{"compound": "Mn6Co5Ni", "space_group": "Immm", "system": "neutral Mn vacancy (next to 7 Co and 1 Ni), 24-atom cell", "method": "DFT (r2SCAN)", "avg. 1NN radial relaxation around the defect (+ outward, − inward) [angstrom]": -0.140, "largest host-atom relaxation distance [angstrom]": 0.179}
{"compound": "Y5SiSe5", "space_group": "No. 12", "system": "(1 0 0) surface, 12.1 Å slab", "method": "hybrid DFT (HSE06)", "DOS near EF (about ±0.2 eV) [states/eV per atom]": 0.239}
{"compound": "BaHfS3 (barium hafnium sulfide)", "space_group": "No. 63", "system": "V_Ba^{0} defect, 30-atom supercell", "method": "DFT-PBEsol", "calculated largest eigenvalue gap in the neighborhood of the Fermi level [eV]": 0.800, "calculated energy separation between the highest filled and lowest empty states [eV]": 0.000}
{"compound": "BaSr3Sb2O", "space_group": "No. 107", "method": "DFT (r2SCAN)", "directionally averaged hole effective mass (harmonic mean) [mₑ]": 0.298}
{"compound": "Fr2Ga3 intermetallic", "space_group": "No. 69", "system": "Sn_Ga defect (5-fold site), 1 out of 18", "method": "PET-MAD-S 1.6 (machine-learned potential)", "substitution energy E_sub [eV]": 0.01}
{"compound": "Co2Al5 intermetallic", "space_group": "No. 194", "system": "vanadium-for-aluminum substitution (next to 6 Al and 6 Co), 1 out of 20", "method": "DFT (LDA)", "remark": "doubtful: it includes the strain energy of another functional's geometry", "substitution energy E_sub [eV]": 0.70}
{"compound": "NiSn2 intermetallic", "space_group": "No. 62", "system": "(0 1 0) surface, 8.0 Å slab", "method": "r2SCAN+rVV10", "calculated energy gap [eV]": 0.00}
{"compound": "SrBiAs", "space_group": "Cmcm", "system": "(001) surface, 10.8 Å film", "method": "optB88-vdW", "remark": "doubtful", "DOS near EF (about ±0.2 eV) [states/eV per atom]": 0.606}